Calculations on Cd1 Cu2 O4 Sn1 (P-3m1) ((0001) biaxial strain, ε = +1.2%) with DFT (PBEsol) (remark: doubtful) yield a net magnetic moment of 0.1 μB per atom.
With DFT-LDA, we obtain for Co2 Fe1 Pd1 (I4/mmm) ((001) biaxial strain, ε = +2.4%) a net magnetic moment of 1.6 μB per atom.
With optB88-vdW, we obtain for a sheet of VSe2 (+1% uniaxial strain along a shortest lattice vector) (remark: not the ground state; doubtful) a net magnetic moment of 0.1 μB per atom.
With DFT (PBEsol), we obtain for Fe1 Ni3 (Pmmm) a net magnetic moment of 1.1 μB per atom. Experimentally, Fe0.25Ni0.75 (Pm-3m) has a saturation moment per atom of 1.22 μB (single crystal, 300 K, atomically ordered, volume magnetization).
With rev-vdW-DF2, we obtain for Co3 Cr1 Se4 Tl2 (P-4m2) (+3.6% shear deformation between [110] and [001]) (remark: doubtful) a net magnetic moment of 0.4 μB per atom.
Calculations on ZnMnTe2 (Pmmm) with HSE06 hybrid DFT yield a net magnetic moment of 0.0 μB per atom.
Calculations on Mn2Cu9Bi3 (Amm2) with DFT (PBE) yield a net magnetic moment of 0.6 μB per atom.
Calculations on F6 K1 Rb1 Rh1 (F-43m) (+1.5% [001] uniaxial strain) with r2SCAN meta-GGA yield a net magnetic moment of 0.1 μB per atom.